Formula	Symmetry	System	Theory	Remark	Density of states within about 0.2 eV of the Fermi level [states/eV per atom]
orthorhombic TiRh$_5$	Cmmm	(100) surface, 5.7 Å thick	HSE	-	0.967
monoclinic YAu$_6$Al	C2/m	(010) surface, 8.6 Å thick	HSE	doubtful	0.293